Calculations on Fe2Si [P4/mmm] (spins ferromagnetic) with PBEsol yield a net magnetic moment μ of 0.74 Bohr magnetons per atom. Calculations on dimorphite (tetraarsenic trisulfide) with mBEEF yield a conduction-band effective mass of 1.28 mₑ. Calculations on Ge4H8N2S2 [C2/c] with r²SCAN+rVV10 yield an avg. NN distance at the Ge site (2 neighbors) of 1.525 Å. Calculations on HfGeO4 [Cmmm] (-3.6% biaxial strain in the (100) plane) with LAK yield a median photon energy hν for optical transitions of 11.11 eV, a strain-induced change in total energy of 55.84 meV/atom and an average of the two in-plane principal stresses (tension taken as positive) of -23.60 GPa. Calculations on Cu3Ag [I4/mmm] (on the lattice of Cu3In) with HISS yield a theoretical energy gap of 0.00 eV. Calculations on Nb5Pt2 [I4/mmm, No. 139] with r2SCAN yield a B_0 of 199 GPa. Calculations on YMnC2 [Cmcm] (spins up-down-up-down) with HSE06 yield a net magnetic moment μ of 0.00 Bohr magnetons per atom. Calculations on YFeGa [P4/nmm] (-1% biaxial strain in the (110) plane) with PBEsol yield a DOS within ~0.2 eV of E_F of 0.795 states/eV per atom, a strain-induced change in total energy of 2.397 meV/atom and an average of the two in-plane principal stresses (tension taken as positive) of -1.962 GPa. With PBEsol, we obtain for Ag2CdSSe3Si [Cm, No. 8] an enthalpy of formation of -0.35 eV/atom. With optPBE-vdW, we obtain for NiRh5 [P-3m1, No. 164] an enthalpy of formation of 0.02 eV/atom. Calculations on Hf3NbCN3 [Amm2] (-0.5% biaxial strain in the (001) plane) with MS-PBEl yield a theoretical energy gap of 0.00 eV. With HSE06, we obtain for NiAs-type aluminum arsenide [P63/mmc, No. 194] (-2% isotropic strain within the (0001) plane) a theoretical energy gap of 0.00 eV. Experimentally, unstrained AlAs (F-43m) has a band gap of 2.2 eV (298 K). Calculations on C2Cl4N3P [Cmcm, No. 63] with PET-MAD-S 1.6+D3(BJ) (machine-learned potential) (remark: without LO-TO splitting) yield a highest-frequency Γ mode without LO–TO splitting of 1515 cm⁻¹. Calculations on MoN [P63/mmc] (-1% biaxial strain in the (11-20) plane) with r2SCAN yield a relative change in the (11-20) interplanar spacing of 0.715 %. With r2SCAN, we obtain for GaInSe3TeZn [P1, No. 1] (uniaxial strain ε = -2.4% along [100]) an average volume per atom of 27.5 A^3/atom. With TM, we obtain for PbSe6Sn5 [C2/m, No. 12] an average volume per atom of 26.8 A^3/atom. With r2SCAN, we obtain for AlCa3N3 [Cmcm, No. 63] a conduction-band effective mass of 0.24 mₑ. With HISS, we obtain for BeMg3S2Te2 [R3m] a theoretical minimum direct band gap of 2.754 eV and a directionally averaged hole effective mass (harmonic mean) of 0.447 mₑ. With r2SCAN, we obtain for CrMo2N [P63/mmc, No. 194] a ρ_calc of 8.348 g/cm³, a mean nearest-neighbour distance of 2.310 Å, a length of lattice vector a of 2.847 Å, a cell parameter along the c axis of 14.62 Å and an avg. NN distance at the Mo site (3 neighbors) of 2.144 Å. Calculations on Cu4MgSn [F-43m, No. 216] (uniaxial strain ε = -0.75% along [001]) with PBEsol yield a DOS within ~0.2 eV of E_F of 0.149 states/eV per atom, a strain-induced change in total energy of 0.383 meV/atom and a uniaxial stress σ (positive in tension) of -1.038 GPa. With PBEsol+DMFT, we obtain for Ti2FeCoNi2GaAl [Pmm2] a largest long-lived d-shell local moment in the paramagnetic state of 0.577 Bohr magnetons, a largest instantaneous d-electron local moment of 1.770 Bohr magnetons and a quasiparticle mass enhancement factor m*/m_b of 1.598. With r2SCAN, we obtain for Cd5MgS3Se3 [P3m1, No. 156] a directionally averaged hole effective mass (harmonic mean) of 0.386 mₑ. With MACE-MPA-0 (machine-learned potential), we obtain for CuCdZn2O4 [P3m1] a B_0 of 113 GPa. With vdW-DF-C09, we obtain for Ga3Ni2Y2 [C2/m, No. 12] (sheared by +4.5% between the [010] and [001] axes) a theoretical energy gap of 0.00 eV. With HSE06, we obtain for Ti4CoAl3 [Cm] (+1% biaxial strain in the (001) plane) a theoretical energy gap of 0.00 eV. With r2SCAN, we obtain for Co3Fe3Pd2 [P4mm, No. 99] (at a pressure of 3 GPa) a net magnetic moment μ of 1.85 Bohr magnetons per atom. With AM05, we obtain for HfScIr2 [Fm-3m] a theoretical energy gap of 0.00 eV. Calculations on BrILa [P21/m, No. 11] with HISS yield a theoretical energy gap of 0.00 eV. Calculations on C3Ga3Sc [P63/mmc, No. 194] with HSE06 yield a conduction-band effective mass of 0.46 mₑ. With rMS-RPBEl, we obtain for AsTaTe [P4/nmm, No. 129] (in the TaAsSe lattice) a theoretical energy gap of 0.00 eV. With r²SCAN+SOC, we obtain for NbPd2 [Immm] (+1.2% biaxial strain in the (001) plane) a DOS within ~0.2 eV of E_F of 0.606 states/eV per atom, a mean magnitude of the group velocity on the Fermi surface of 5.477 10⁵ m/s, a strain-induced change in total energy of 5.162 meV/atom and an average of the two in-plane principal stresses (tension taken as positive) of 4.294 GPa. Calculations on CaGeSe4SnSr [P-1, No. 2] with PET-OMAD-S (machine-learned potential) yield a B_0 of 39 GPa.